{"formula": "Sb4S3Se3", "case": "sheet, +4% biaxial strain in its plane", "xc": "SCAN", "effective mass of electrons [m0]": 0.18}
{"formula": "PbTe", "sg": "P63/mmc", "xc": "DFT-PBEsol", "effective mass of electrons [m0]": 0.15, "expt.": "PbTe (halite, Fm-3m): electron mass = 0.21 m_e (density-of-states)"}
{"formula": "Zr3PtNiAgAl3", "sg": "P-62c", "xc": "MACE-MPA-0 (machine-learned potential)", "polycrystalline transverse sound velocity [km/s]": 2.393, "Θ_D (elastic) [K]": 308.1}
{"formula": "Ru4Co2PdNi", "sg": "Amm2", "xc": "N12", "computed energy gap [eV]": 0.00}
{"formula": "Sr2CdSb2", "sg": "Cmc21", "xc": "DFT (LDA)", "computed lowest direct bandgap [eV]": 0.565}
{"formula": "ordered Hf0.125Ti0.875O2", "sg": "P1", "case": "uniaxially strained by +2% along [001], zero transverse strain", "xc": "DFT-PBEsol", "effective mass of electrons [m0]": 1.65}
{"formula": "KGdSeS", "sg": "P2/m", "xc": "DFT-r2SCAN", "remark": "without LO-TO splitting", "highest phonon wavenumber at q = 0 (without LO–TO splitting) [cm⁻¹]": 242}
{"formula": "YbMn2Sn2", "sg": "I4/mmm", "case": "cell parameters taken from YbMn2Ge2", "xc": "MS-B86bl", "remark": "4f moments left out", "magnetization M [μB per atom]": 0.91}
{"formula": "C16H14IN3S2", "sg": "P1", "xc": "r2SCAN+D3(BJ)", "remark": "doubtful", "harmonic mean of the directional hole effective masses [m0]": 8.233}
{"formula": "TlCu3Se2", "sg": "C2/m", "xc": "MACE-MPA-0 (machine-learned potential)", "V/N [Å3/atom]": 20.4}
{"formula": "C12H10CuN12", "sg": "P-1", "case": "+1.5% biaxial strain in the (001) plane, other dimensions held", "xc": "PBE0-1/3", "magnetization M [μB per atom]": 0.03}
{"formula": "Pb5Mg2Se2Te5", "sg": "R3m", "xc": "DFT-PBEsol", "effective mass of electrons [m0]": 0.19}
{"formula": "Pt2Si3", "sg": "P63/mmc", "case": "-0.5% uniaxial strain along [11-20]", "xc": "DFT-PBEsol", "computed energy gap [eV]": 0.00}
{"formula": "Y5ScSb6", "sg": "C2/m", "case": "-1.5% biaxial strain in the (001) plane", "xc": "PET-OMat-S (machine-learned potential)", "V/N [Å3/atom]": 28.8}
{"formula": "SnC", "sg": "P-4m2", "xc": "HSEsol", "N(E) within ~0.2 eV of E_F [states/eV per atom]": 0.252}
{"formula": "AgMnI4", "sg": "C2", "xc": "DFT-PBEsol", "remark": "not the ground state", "V/N [Å3/atom]": 35.4}